Calculated properties

With r2SCAN meta-GGA, we obtain for monoclinic Zr<sub>2</sub>Au<sub>3</sub>Al<sub>2</sub> (space group C2/m) a CIELAB lightness L* of 79, an a* value of -1, a CIELAB yellow-blue coordinate b* of 2 and a CIELAB chroma of 2. Calculations on rhombohedral RbBe<sub>2</sub>PuCl<sub>8</sub> (space group R-3) with r2SCAN+rVV10 yield a ΔE<sub>f</sub> of -2.06 eV per atom. Calculations on tetragonal CaPd<sub>4</sub>Au<sub>8</sub> (space group I4/mmm) with r2SCAN meta-GGA yield a reflectivity at 450 nm of 50 %, a reflectivity at 550 nm of 52 %, a reflectivity at 633 nm of 53 % and a reflectivity at 650 nm of 55 %. With r2SCAN+rVV10, we obtain for monoclinic C<sub>13</sub>H<sub>17</sub>BrO<sub>5</sub>S (space group P2<sub>1</sub>) an average partial charge on carbon by Bader partitioning of 0.17 e, an average partial charge on hydrogen by Bader partitioning of 0.06 e, an average partial charge on oxygen by Bader partitioning of -1.27 e, an average partial charge on sulfur by Bader partitioning of 3.23 e and an average partial charge on bromine by Bader partitioning of -0.24 e.